GaN (gallium(III) nitride) (space group P6$_{3}$mc, hexagonal), ordered alloy formed by replacing 1 out of every 8 Ga atoms with B, wurtzite structure, neutral Ga7BN8 cell of symmetry P3m1, in tension along [0001], other stresses relaxed by r²SCAN -> stored elastic energy at 1% elongation 1.2 meV/atom, stored elastic energy at 2.5% elongation 7.8 meV/atom, stored elastic energy at 5% elongation 30.8 meV/atom, stored elastic energy at 6.2% elongation 47.3 meV/atom, stored elastic energy at 7.5% elongation 66.5 meV/atom, stored elastic energy at 8.1% elongation 76.7 meV/atom